Calculated properties

- SnH$_4$ (stannane) (C2/c), P = 8 GPa: rVV10 (remark: without LO-TO splitting) highest Γ-point phonon frequency 1932 cm-1
- Ni$_3$PdCd$_8$ (Pm$\bar{3}$m): MACE-MPA-0 (machine-learned potential) (remark: without LO-TO splitting) highest Γ-point phonon frequency 156 cm-1
- CaReF6 (R-3), +2% biaxial strain in the (11-20) plane, other dimensions held: HSE06 (remark: without LO-TO splitting) highest Γ-point phonon frequency 651 cm-1
- AgAl$_3$As$_2$Te$_2$ (P$\bar{4}$m2): r2SCAN (remark: without LO-TO splitting) highest Γ-point phonon frequency 377 cm-1